PBEsol run on Mg4CuGa (I422), (110) in-plane biaxial strain of +2.4%, no out-of-plane cell relaxation finished: mean density of states in a window of roughly ±0.2 eV centred on EF = 0.367 states/eV per atom, average in-plane stress (σxx + σyy)/2 (tensile > 0) = 2.754 GPa